DFT results

At the r2SCAN level, amorphous Cu₄NbNiTiZr (remark: a learned potential made the glass) shows a constant-volume specific heat (harmonic approximation, 500 K) of 0.358 kJ/(kg K) and a constant-volume specific heat (harmonic approximation, 600 K) of 0.361 kJ/(kg K). According to r²SCAN+rVV10, amorphous Si92H8 at 2.391 g/cm³ (remark: a learned potential made the glass) has a constant-volume specific heat (harmonic approximation, 100 K) of 0.296 kJ/(kg K), a constant-volume specific heat (harmonic approximation, 150 K) of 0.458 kJ/(kg K), a constant-volume specific heat (harmonic approximation, 200 K) of 0.584 kJ/(kg K), a constant-volume specific heat (harmonic approximation, 250 K) of 0.674 kJ/(kg K), a constant-volume specific heat (harmonic approximation, 300 K) of 0.737 kJ/(kg K) and a constant-volume specific heat (harmonic approximation, 400 K) of 0.813 kJ/(kg K). According to HSE06, an As atom occupying a Si site (As(Si)) in amorphous Si₂N₂O (remark: this method failed its lab check in oxides; a learned potential made the glass) has a site-to-site spread (1σ) of the (+1/0) transition level above the valence band maximum of 0.88 eV, a site-to-site spread (1σ) of the (0/-1) transition level above the valence band maximum of 0.57 eV and a site-to-site spread (1σ) of the (+1/-1) transition level above the valence band maximum of 0.69 eV. At the r2SCAN level, amorphous Zr78Si22 (remark: a learned potential made the glass; this method failed its lab check) shows a thermal conductivity at room temperature of 4.66 W/(m·K), an electronic part of the thermal conductivity (κel) at room temperature of 4.13 W/(m·K) and a vibrational contribution to the thermal conductivity at room temperature of 0.53 W/(m·K).